Computed values

Within r2SCAN meta-GGA, YNi$_{2}$Al$_{3}$ (P6/mmm, #191) (remark: without LO-TO splitting) is found to have a highest-frequency Γ mode without LO–TO splitting of 369 cm^-1.
MgGaAlO$_{4}$ (P4$_{1}$22, #91) was studied in r2SCAN meta-GGA, where its wavenumber of the most intense Raman band equals 440 cm^-1, its area percentage of the strongest Raman peak equals 27, its differential Raman cross section per unit volume of the strongest line equals 10 ×10⁻⁹ per cm per sr, its total Raman scattering efficiency S equals 37 ×10⁻⁹ per cm per sr and its average high-frequency dielectric constant ε$_{∞}$ equals 3.24.